ordered Cd0.6Hg0.4S0.4Te0.6 (11-20) surface (R3m), 8.8 Å thick | DFT-r2SCAN | electron affinity: 4.17 eV